Computed values

TaNbP2 [Imm2] / r²SCAN / volume-specific absorption cross-section σ_abs/V of a small sphere in H₂O (400–700 nm): 10 μm²/μm³ / volume-specific absorption cross-section σ_abs/V of a small sphere in H₂O (700–1350 nm): 4.1 μm²/μm³
orthorhombic Na₂CdBr₄ [Cmmm, no. 65] / r2SCAN+rVV10 / electron effective mass: 0.39 m_0
tetragonal Rb₃Ta(O₂)₄ [I4̄2m, no. 121] / r²SCAN / heat of formation: -1.56 eV per atom
tetragonal Nb₅Mo₄Al [P4/mmm, no. 123] / r²SCAN / elastic constant C11: 350 GPa / elastic constant C12: 137 GPa / elastic constant C13: 136 GPa / elastic constant C33: 323 GPa / elastic constant C44: 59.7 GPa / elastic constant C66: 68.1 GPa